compound  symmetry  system  theory  remark  binding energy Eb (positive values indicate an attractive interaction) [eV]
copper  Fm-3m, #225  pair of substitutional Si and P atoms on the Cu sublattice, supercell of 108 sites, pair distance 4.40 Å, ideal sites 4.37 Å apart, 2 shared host neighbours  RPBE on rescaled r2SCAN geometries  the same calculation in r2SCAN missed its lab check on indium's pairs in Cu and Ag  0.010